At the DFT (r2SCAN) level, Ga3Sb2As [No. 156] (remark: doubtful) shows a density of states within about 0.2 eV of the Fermi energy of 0.018 states/eV per atom.